{"formula": "bare CoSi2(111), ending in a Si-Co-Si trilayer", "case": "surface Si atom (bonded to 4 Co and 2 Si, and to Nb of the adsorbate; 1.6 Å below the adsorbate-free surface's top heavy atom) beside reacted NbCl5 (split into Cl3Nb (on Co and Si) and 2 × Cl (on Si)), coverage 0.91 per nm²", "xc": "r2SCAN on r2SCAN+rVV10 geometries", "remark": "other products may be lower", "Bader charge of Si (ground state) [e]": 0.64, "Bader charge of Si (with the core hole, counting its charge) [e]": -0.43}
{"formula": "an N vacancy with added Cl near the interface of Si3N4 on Si(001)", "case": "0.1 Å into the Si from interface 1", "xc": "DFT-HSE06", "remark": "one site in one model; shallow levels aren't counted; the defect moves or rebonds away from this site; includes a wider rearrangement of the stack", "stable charge with the Fermi level at the VBM of Si [e]": 2, "stable charge with the Fermi level at the CBM of Si [e]": 0.00}
{"formula": "the aqueous cleavage of the Si-N bond of Si(CH3)(OH)2-NHSiH3 (a cluster model of SiCN) by HF with H3PO4", "case": "3 further explicit waters, etchant at 1 mol/L, its parts already together, associative path", "xc": "PBE0-D3(BJ)/SMD//B3LYP-D4", "remark": "this method missed its lab check; the change with temperature is unreliable; ωB97M-V's Si-N barriers are far below those from measured etch rates", "log10 of the Eyring rate per bond in s⁻¹ (80 °C, 1 mol/L of preassociated etchant)": 6.1, "log10 of the Eyring rate per bond in s⁻¹ (160 °C, 1 mol/L of preassociated etchant)": 5.3}
{"formula": "SiO₂ on the polar planes of GaN", "case": "Ga atom (bonded to 3 N at 1.86 to 1.91 Å; 1.3 Å from the defect's centre; 1.0 Å into the GaN from the interface at the Ga face (0001) of GaN) at a Ga dangling bond (backed by three N) with added Cl (charge +2; 0.1 Å into the amorphous SiO2 from the interface at the Ga face (0001) of GaN) in a stack", "xc": "PBEsol ΔSCF on HSE06 geometries", "remark": "atoms' shifts narrowly missed their lab check; one small model of the interface; the passivant doesn't stay bonded at the defect; the defect has rebonded away from its first site", "core-level Ga 2p binding-energy shift (relative to the mean line inside the GaN without the defect) [eV]": 1.57, "initial-state part of the Ga 2p shift (relative to the mean line inside the GaN without the defect) [eV]": 1.57, "final-state (screening) part of the Ga 2p shift (relative to the mean line inside the GaN without the defect) [eV]": 0.00}
{"formula": "polar Pca2₁ HfO₂ with cation-site fractions of 6.25% Si and 6.25% Sn", "case": "unstressed, one Hf₂₈Si₂Sn₂O₆₄ special quasi-random structure, single-domain, long axis labelled 1, positive 3 along the polarization relative to the fluorite parent phase", "xc": "DFT-r2SCAN", "remark": "not checked against measurements; the polar phase is strongly distorted", "piezoelectric constant d33,f of a clamped film (along c) [pm/V]": -8.11}
{"formula": "clean wurtzite ZnO(101̄0)", "case": "surface Zn atom (bonded to 3 O, and to F of the adsorbate; level with the adsorbate-free surface's top heavy atom) beside intact adsorbed MoF6, adsorption density 0.75 nm⁻²", "xc": "r2SCAN ΔSCF on r2SCAN+rVV10 geometries", "remark": "its lab check passed, but had no case like this; its calibration, in a metal, may not carry over; at best metastable, as a reacted form is lower; a bond of the surface opens", "core-level Zn 2p3/2 binding energy (from the vacuum level of the adsorbate-free surface, calibrated to one measured line) [eV]": 1026.86}
{"formula": "H-covered Ge(111)", "case": "neutral N atom on Ge's site, 1.25 nm² supercell", "xc": "rev-vdW-DF2//r2SCAN+rVV10", "remark": "r2SCAN+rVV10 missed its lab check", "segregation energy from the eighth atomic layer to the top atomic layer (negative if favourable) [eV]": -1.27, "segregation energy from the eighth atomic layer to the second atomic layer (negative if favourable) [eV]": -0.50, "segregation energy from the eighth atomic layer to the third atomic layer (negative if favourable) [eV]": -0.26, "segregation energy from the eighth atomic layer to the fourth atomic layer (negative if favourable) [eV]": -0.03, "segregation energy from the eighth atomic layer to the top atomic layer, with that site's H gone to the gas as ½ H2 (negative if favourable) [eV]": -0.77}
{"formula": "silicon carbide", "sg": "F4̄3m, no. 216", "case": "substitutional S on the C site at a perfect screw dislocation, Burgers vector 1/2⟨110⟩, line along ⟨110⟩, core structure: glide set, reconstructed with a double period, one defect per 12.3 Å of line", "xc": "HSE06 on r2SCAN geometries", "remark": "the same calculation in r2SCAN missed its lab check in Si", "binding energy to the dislocation (positive if they attract, charge +2) [eV]": 0.86}
{"formula": "gaseous SnHI3", "case": "name: hydridotriiodotin", "xc": "binary-encounter-Bethe (BEB) theory on Hartree-Fock orbitals with an ωB97M-V threshold", "remark": "this method missed its lab check", "peak total electron-impact ionization cross section [Å²]": 19.3}
{"formula": "α-quartz SiO₂(0001) slab at a geminal hydroxyl coverage of 9.7 OH/nm²", "case": "etch step (*O)2SiF2 + HF(g) + MeOH(g) → (*O)SiF3 + *OH + CH3OH(g) (HF breaking the Si-O back bond, with MeOH as the proton's relay), cell area 1.44 nm²", "xc": "rev-vdW-DF2//r2SCAN+rVV10", "remark": "not checked against measurements", "co-adsorption energy of both molecules before reaction (negative if bound) [eV]": -1.46, "reaction energy (from the separated reactants to the separated products) [eV]": 0.07, "reaction energy (from the separated reactants to the separated products, at the best site found) [eV]": -0.30, "reaction energy (from the separated reactants to the adsorbed products, before desorption) [eV]": -0.41}
{"formula": "subsurface interstitial P under the Al/Ru-terminated RuAl(110) surface", "case": "1.3 P atoms/nm², most stable site 2.15 to 4.3 Å deep", "xc": "rev-vdW-DF2", "remark": "a host atom moved far off its site; metastable, as a structure with a displaced host atom lies lower", "vibrational frequency of P in the fixed host (lowest of three modes) [cm⁻¹]": 255, "vibrational frequency of P in the fixed host (middle of three modes) [cm⁻¹]": 308, "vibrational frequency of P in the fixed host (highest of three modes) [cm⁻¹]": 499}
{"formula": "antipolar Pbca phase of HfO₂ with Sc substituted on 12.5% of the cation sites and 3.12% of the O sites vacant for charge compensation", "case": "coherent with the (001) plane of the polar phase at -2% biaxial strain, in its own most stable orientation, one SQS supercell (Hf₂₈Sc₄O₆₂)", "xc": "r2SCAN+rVV10", "remark": "not checked against measurements", "shortest edge of the pseudocubic cell [Å]": 4.929, "middle edge of the pseudocubic cell [Å]": 5.100, "longest edge of the pseudocubic cell [Å]": 5.224}
{"formula": "amorphous In-Ga-Zn oxide (In:Ga:Zn = 1:1:2)", "case": "O atom (bonded to 2 In and 2 Zn; 3.48 Å from the defect) at an O vacancy (charge 0; the missing O was bonded to 1 In, 1 Ga and 2 Zn; nearest metals Ga at 1.6 Å, In at 1.6 Å, Zn at 2.7 Å, Zn at 2.9 Å and Ga at 3.1 Å)", "xc": "LAK on r2SCAN geometries", "remark": "such values missed their lab check; a learned potential made the glass; the sign means little, as η is near 1", "quadrupole coupling C_Q of ¹⁷O [MHz]": 3.79}
{"formula": "NH₂O⁻ attack on Si(GeH₃)₃–H (molecular model of SiGe) in water with rupture of the Si–H bond", "case": "associative pathway, 3 additional explicit waters, etchant concentration 1 mol/L", "xc": "LC-ωPBE-D3(BJ)/SMD//B3LYP-D4", "remark": "this method missed its lab check; the vibrations don't confirm a saddle", "Gibbs energy of the first transition state relative to the separated reactants (Si-O forms, 25 °C) [kJ/mol]": 38.1}
{"formula": "β-Si₃N₄(0001) (F: 6.0 nm⁻², NH: 6.0 nm⁻²)", "case": "etch step H(g) → H (on the site's own Si), with the surface's N-Si parted (the first reaction of H• near the Si-N back bond (to *NH) of (*N)2(*NH)SiF), cell area 1.50 nm²", "xc": "rev-vdW-DF2//r2SCAN+rVV10", "remark": "r2SCAN+rVV10 missed its lab check on barriers; a lower path may exist; another bond may react more easily; semilocal DFT tends to lower or remove radicals' barriers; the saddle may be that of another motion", "activation barrier (from the adsorbed state) [eV]": 0.97, "transition-state energy (relative to the separated reactants) [eV]": 0.88, "reverse barrier [eV]": -0.02, "overall barrier (largest rise from any state to a later one) [eV]": 0.99}
{"formula": "solid V(C11H16N)2 (C11H16N has SMILES CN1CCC(c2ccc[cH-]2)CC1)", "case": "molecular crystal, space group P-1, 2 formula units per primitive cell", "xc": "PBE0-D4//rev-vdW-DF2", "remark": "the same calculation in rev-vdW-DF2 missed its lab check on differences between like compounds", "static sublimation energy (no vibrations) [kJ/mol]": 130.0, "sublimation enthalpy at 298 K (estimated as the static energy minus 2RT) [kJ/mol]": 125.0, "D4 dispersion part of the static sublimation energy [kJ/mol]": 145.2}
{"formula": "thermal ALD process Ti(N(CH₃)₂)4 → SiH₂Cl₂ for Ti₅Si₃ on Ti₅Si₃(0001) with mixed Si/Ti termination", "case": "doses: 10 Pa for 2 s then 100 Pa for 10 s, with 5 s purges", "xc": "a mean-field microkinetic model on r2SCAN+rVV10//rev-vdW-DF2 (worse than guessing on published processes)", "remark": "this model missed its lab check; the model has no sink for the precursor's carbon, so any that stays limits growth; some by-products' volatility is assumed; etching, with solid TiC favoured; that may be false, as this functional puts deposition too far uphill; the amount may depend on the film's assumed reach", "net Si growth per cycle (400 °C) [atoms/nm²]": -2.8, "net Ti growth per cycle (400 °C) [atoms/nm²]": -4.6}
{"formula": "gas-phase formation of W(SiH₃)(CH₃)₅ and CH₄ from W(CH₃)₆ and SiH₄ by silylation", "xc": "ωB97M-V//ωB97X-D3(BJ)", "remark": "not checked against measurements", "reaction enthalpy at 298 K [kJ/mol]": -59.2, "Gibbs energy of reaction at 100 °C and 1 bar [kJ/mol]": -61.1, "Gibbs energy of reaction at 200 °C and 1 bar [kJ/mol]": -61.6, "Gibbs energy of reaction at 300 °C and 1 bar [kJ/mol]": -62.0, "Gibbs energy of reaction at 400 °C and 1 bar [kJ/mol]": -62.4}
{"formula": "gas-phase ligand exchange CpRu(CO)2Et + BCl₃ → CpRu(CO)2Cl + BCl₂CH₂CH₃", "xc": "r2SCAN-D4//ωB97X-D3(BJ)", "remark": "not checked against measurements", "reaction enthalpy at 298 K [kJ/mol]": -27.4}
{"formula": "titanium trialuminide", "sg": "I4/mmm, no. 139", "case": "random distribution of Ti on the Al sublattice, Strukturbericht D0_22, 3.1 per 100 sites (4% on the Al sublattice), moments initially set parallel", "xc": "DFT-PBEsol", "remark": "relaxed without spin", "root-mean-square displacement of the atoms from their lattice sites [Å]": 0.03, "largest principal strain against the perfect crystal at equal volume (in any cell, uncertain by up to 2 points) [%]": 0.5}
{"formula": "amorphous oxide with a metal composition of In:Ga:Zn = 3:2:1", "case": "O atom (bonded to 3 In; 3.47 Å from the defect) at interstitial H (charge -1; as a hydroxyl; nearest metals Ga at 2.3 Å, Ga at 2.5 Å, In at 2.6 Å, In at 3.1 Å and In at 3.2 Å)", "xc": "LAK on r2SCAN geometries", "remark": "such values missed their lab check; a learned potential made the glass; metals trap two of the electrons, and in HSE06 such forms are almost never as stable as charge +1; includes a lasting rearrangement of the glass", "quadrupole coupling C_Q of ¹⁷O [MHz]": 5.16}
{"formula": "otherwise clean GaAs(111)A-2×2", "case": "reaction AsH3(g) + Cl* → AsH2* + HCl(g) (exchange with a surface group; the molecule's H atom bonds to the surface group's Cl atom, and the rest of the molecule stays on the surface) at a surface Ga atom, neighbouring As capped by H, 1.66 nm² simulation cell", "xc": "transition-state theory on rev-vdW-DF2//r2SCAN+rVV10", "remark": "not checked against measurements; the products lie above the transition state", "log10 of the rate of crossing the barrier in s⁻¹ (from the gas at 1 Torr, per free site, 400 °C)": -3.0, "log10 of the rate of crossing the barrier in s⁻¹ (from the gas at 1 Torr, per free site, 550 °C)": -1.9, "log10 of the rate of crossing the barrier in s⁻¹ (from the gas at 1 Torr, per free site, 700 °C)": -1.2, "log10 of the rate constant of crossing the barrier in s⁻¹ (from the adsorbed state, 400 °C)": 4.0, "log10 of the rate constant of crossing the barrier in s⁻¹ (from the adsorbed state, 550 °C)": 5.5, "log10 of the rate constant of crossing the barrier in s⁻¹ (from the adsorbed state, 700 °C)": 6.5}
{"formula": "H_i near HfO₂/In-terminated InAs(001)", "case": "7.1 Å into the InAs from interface 2, the lower cation-terminated (001) face of InAs against HfO2, bonded to 1 As at charge +1, bonded to 1 In at charge -1", "xc": "TASK", "remark": "one site in one model; its depth differs with its charge; the same calculation in HSE06 missed its lab check", "effective correlation energy U (charge 0) [eV]": -1.15}
{"formula": "carbon", "sg": "Fd3̄m, no. 227", "case": "platinum on a lattice site, total spin moment of 3 μB in the -1 charge state and 2 μB in the -2 charge state", "xc": "DD-r2SCAN", "remark": "such values missed their lab check", "vertical photoionization energy (electron release from charge -2) [eV]": 0.34, "vertical emission energy if radiative (hole capture at charge -2) [eV]": 5.25}